First-principles data

[harmonic transition-state theory on rev-vdW-DF2] the reaction Co(acac)* + O* → Co(CH3C(O)CHC(CH2)O)* + OH* on Co(0001), acac: acetylacetonate (remark: this method missed its lab check on barriers; the barrier may be too low, as DFT didn't follow the whole path): lg(k_f/s⁻¹) at 200 °C, site-normalised, unit coverages = 2.5, lg(k_f/s⁻¹) at 300 °C, site-normalised, unit coverages = 4.3, lg(k_f/s⁻¹) at 400 °C, site-normalised, unit coverages = 5.5, log₁₀(k_−1/s⁻¹), reverse step, per site with θ = 1 for each reacting adsorbate, T = 300 °C = 3.5
[B2GP-PLYP-D3(BJ)//ωB97X-D3(BJ)] the gas-phase dissociation N2F4 → NF2 + NF2, parent molecule: tetrafluorohydrazine (remark: not checked against measurements): bond strength (BDE, 0 K) = 0.63 eV
[ωB97M-V//ωB97X-D3(BJ)] dissociative ionization of gas-phase SrCl₂ by electron impact to give SrCl⁺ + Cl + 2e⁻ (remark: not checked against measurements): thermochemical threshold at 0 K = 10.45 eV
[r²SCAN+rVV10] a free-standing (01-12) film of 8 cation layers cut from α (corundum, R-3c) Ga2O3, indexed on a 5.0 × 5.0 × 13.4 Å cell, with 1 H2O taken up on each face per 27 Å² cell (remark: not checked against measurements): effective coordination number (ECN) in cation layer 1 from the surface, top and bottom averaged = 5.1, effective coordination number (ECN) in cation layer 2 from the surface, top and bottom averaged = 5.6, effective coordination number (ECN) in cation layer 3 from the surface, top and bottom averaged = 5.7, effective coordination number (ECN) in cation layer 4 from the surface, top and bottom averaged = 5.7
[PBE0-D3(BJ)//ωB97X-D3(BJ)] CF₃⁻ + CF₃C(O)OCO fragmentation channel in DEA to gaseous (CF₃CO)₂O, parent molecule: trifluoroacetic anhydride (remark: not checked against measurements): thermochemical threshold at 0 K = 2.11 eV
[HSE06] alpha-quartz SiO2 in P3221, interstitial Pt, charge -1, spin 1/2, about C1 symmetry, nucleus: O with 2 Si at 1.62 to 1.63 Å and 1 Pt at 2.34 Å, 2.34 Å from the atom with the most spin (remark: this charge is never the stable one): smallest-magnitude principal value of the ¹⁷O hyperfine tensor = -25.3 MHz, intermediate-magnitude principal value of the ¹⁷O hyperfine tensor = -25.7 MHz, oxygen-17 hyperfine interaction tensor eigenvalue farthest from zero = -36.1 MHz, core spin-polarisation contribution to A_iso(¹⁷O) = 1.94 MHz
[r2SCAN] vacancy-compensated Sr-doped ZrO₂ (monoclinic, P21/c) with 6.25% Sr on cation sites and 3.12% vacancies on O sites, lattice-matched to the polar phase's (001) plane under +2% biaxial strain, own minimum-energy orientation, cation disorder from a single Zr₃₀Sr₂O₆₂ SQS (remark: not checked against measurements): smallest pseudocubic lattice constant = 5.180 Å, intermediate pseudocubic lattice parameter = 5.188 Å, longest edge of the pseudocubic cell = 5.416 Å
[PBEsol] Zr₅Sn₃S in P6₃/mcm, structure optimized with r2SCAN: (ρ₀λ)_a, constant mean free path = 40.8 ×10⁻¹⁶ Ω m², product of bulk resistivity and electron mean free path for current along c, with constant mean free path = 18.3 ×10⁻¹⁶ Ω m², resistivity-mean free path product ρλ in the constant-λ approximation (from the orientationally averaged conductivity) = 29.0 ×10⁻¹⁶ Ω m²
[B2GP-PLYP-D3(BJ)//ωB97X-D3(BJ)] gaseous Ru(dmae), name: (2-dimethylaminoethoxo)ruthenium (remark: a ground state's spin is unsure; spin-contaminated): E_elec(S = 3/2) − E_elec(S = 1/2) = 0.08 eV
[r2SCAN] amorphous gallium zinc oxide with an atomic Ga:Zn ratio of 5:1, O atom (bonded to 3 Ga and 1 Zn at 1.87 to 2.18 Å), defect-free, melt-quenched sample 1 (remark: such values missed their lab check; a learned potential made the glass): ¹⁷O C_Q = 2.58 MHz, EFG asymmetry parameter η = 0.45
[RPBE on rescaled r²SCAN geometries] WSi₂ in I4/mmm, unsupported Ø 0.8 nm nanowire with [100] axial orientation, made, 12-atom W₄Si₈ repeat unit (remark: this method missed its lab check on elements' work functions): work function = 4.49 eV
[harmonic transition-state theory on rev-vdW-DF2] HCl(ads) + O(ads) → OH(ads) + Cl(ads) on Al-terminated Al₃Ti(110) (remark: this method missed its lab check on barriers; a lower minimum lies just before the saddle; no saddle was found on the path): lg(k_f/s⁻¹) at 200 °C, site-normalised, unit coverages = 13.0, lg(k_f/s⁻¹) at 300 °C, site-normalised, unit coverages = 13.1, lg(k_f/s⁻¹) at 400 °C, site-normalised, unit coverages = 13.1
[r²SCAN+rVV10] amorphous Ta₂O₅ with 4.7 OH/nm², reaction [C5H7O2]* + MoCl5 → Cl* + [C5H7O2]MoCl4* at a full inhibitor layer of acetylacetone (enol) (bound by Hacac + OH* → C5H7O2* + H2O; 3.1 per nm²), less one molecule per cell,, slab cell with a surface area of 1.27 nm² (remark: one patch of a glass that a learned potential made; the slab has a lower form): Bader charge of the reacting Ta atom at the transition state = 3.00 e, Bader charge of the reacting O atom at the transition state = -1.21 e, Bader charge of the reacting Mo atom at the transition state = 2.18 e, Bader charge of the reacting Cl atom at the transition state = -0.56 e
[TASK] regular Ga atom (as a self-trapping site) near the interface of amorphous SiO2 on amorphous InGaZnO4 (model 2), layer: amorphous InGaZnO₄, distance from interface 1: 4.2 Å, bonded atoms: 4 O (remark: one site in one model; shallow levels aren't counted): Fermi-level-independent charge state in the band gap of amorphous InGaZnO₄ = 0.00 e
[r2SCAN] wurtzite Al₀.₇₅Sc₀.₂₅N co-doped with Si on 2.08% of cation sites and C on 2.08% of anion sites, σ = 0, single SQS configuration, Al₃₅Sc₁₂SiCN₄₇ (remark: the same calculation in r2SCAN+rVV10 missed its lab check): high-frequency relative permittivity ε_∞ perpendicular to c = 4.83, ε_∞ parallel to c = 5.07
[ωB97M-V/SMD//B3LYP-D4] the aqueous cleavage of the B-O bond of [B(OH)F2-OSiH3]⁻ (a cluster model of borosilicate glass) by water (helped by H3PO4), 3 further explicit waters, etchant at 1 mol/L, dissociative path (remark: this method missed its lab check): ΔG‡(25 °C, largest rise from reactants or any earlier minimum) = 69.3 kJ mol⁻¹, log10 of the Eyring rate constant per bond (s⁻¹) at 25 °C and 1 M etchant = 0.7, log_10 of the second-order transition-state theory rate constant per bond in M⁻¹ s⁻¹ (25 °C, dilute limit) = 0.7
[HSE06] tetragonal (P42/nmc) Hf0.5Zr0.5O2 with Y on 12.5% of the cation sites, Ce on 6.25% of the cation sites and compensating vacancies on 3.12% of the O sites, stress-free, one quasi-random Hf13Zr13Y4Ce2O62 cell (remark: not checked against measurements; the tetragonal cell is distorted, and is tetragonal only on average; nearer to cubic than to tetragonal): smallest pseudocubic lattice constant = 5.137 Å, intermediate pseudocubic lattice parameter = 5.149 Å, longest edge of the pseudocubic cell = 5.152 Å
[DD-r²SCAN] hexagonal GaN, vacancy-B pair (Va_Ga–B_Ga), total magnetization (μB): 1 for q = +2, 0 for q = +1, metastable minimum for q = +1 (remark: the same atoms are lower as another defect; the spin is unsure; may be a broken-symmetry spin state): (2+/+) charge transition level above the VBM = 0.86 eV, (2+/+) charge transition level below the CBM = 2.83 eV
[DD-PBE0 on HSE06 geometries] o-HfO₂ in Pca2₁, vacant O site (Va_O), charge +1, spin 1/2, on the O site with 3 Hf at a mean 2.10 Å, about C1 symmetry, nucleus: Hf with 6 O at 2.03 to 2.18 Å, 3.9 Å from the atom with the most spin (remark: hardly checked against measurements for such a metal; the electron may be partly the host's own; the orbital term is left out, and may be large; the isotropic part lacks core polarization): isotropic hyperfine coupling constant of ¹⁷⁷Hf = 97.4 MHz, ¹⁷⁷Hf anisotropic hyperfine parameter b (A∥ = a + 2b) = 7.94 MHz
[r2SCAN] ZnInGaO₄ in R3m, Ag on the Zn site (Ag_Zn) (remark: the spin is unsure): unpaired electron number in the q = +1 state = 0.0, unpaired electron number in the q = 0 state = 1, unpaired electron number in the q = -1 state = 0.0, Ag site-projected magnetic moment inside the PAW augmentation sphere, defect charge 0 = 0.44 μB
[ωB97M-V/SMD//B3LYP-D4] HF-induced splitting of Si(SiH₃)₂(OH)-GeH₃ (SiGe model cluster) at its Si–Ge bond under aqueous conditions, extra explicit waters: 3, etchant: 1 M, mechanism: associative (remark: this method missed its lab check): Gibbs energy change ΔG for forming the prereaction complex from the separated reactants at 25 °C = 21.0 kJ mol⁻¹, first transition-state Gibbs energy referenced to infinitely separated reactants (silicon–fluorine bond formation and 2 hydrogen transfers, 25 °C) = 56.8 kJ mol⁻¹, ΔG of the first intermediate (adduct) vs. separated reactants at 25 °C = 52.4 kJ mol⁻¹, G_rel(TS2) at 25 °C (Si–Ge bond rupture, isolated reactants = 0) = 73.2 kJ mol⁻¹, ΔG(separated reactants → Int2) at 25 °C, with the bond cleaved and a new substituent on the central atom = 61.4 kJ mol⁻¹, Gibbs energy ΔG of the post-reactive complex relative to the reactants at infinite separation (25 °C) = -68.3 kJ mol⁻¹
[DLPNO-CCSD(T)/CBS//B3LYP-D4 plus ωB97M-V/SMD solvation with no outer waters and a literature proton hydration energy] addition of H₂O to aqueous [Ge(OH)₄] with loss of H⁺ to form [Ge(OH)₅]⁻ (remark: the same calculation in ωB97M-V/SMD missed its lab check; the method's mean absolute error on like measurements is 4.4 log units): −log₁₀ K_a (T = 25 °C) = 14.5
[HSE06] monoclinic ZrO₂ in P2₁/c, Te on the O site (Te_O), minimum-energy configuration at every charge state (remark: not checked against measurements): (0/-) charge transition level above the VBM = 4.91 eV, shift per unit pressure of the (0/-1) defect level measured from the valence band edge, E_T − E_V = 9 meV/GPa, pressure coefficient of E_C − ε(0/-1) = -13 meV/GPa
[optB88-vdW//r²SCAN+rVV10] a-Si₃N₄ with an areal density of 4.3 per nm² for NH₂ and 4.3 per nm² for NH, reaction Mo(NtBu)2(NMe2)2 → MoC12H30N4* (in which the surface's N-Si bond parts; Mo(NtBu)2(NMe2)2 = bis(tert-butylimido)bis(dimethylamido)molybdenum), slab cell with a surface area of 2.33 nm² (remark: not checked against measurements; its edge-sharing tetrahedra may be unusually reactive; one patch of a glass that a learned potential made; other bonds change too; the slab has a lower form): ΔE_rxn (separated reactants → adsorbed products, surface annealed) = -1.93 eV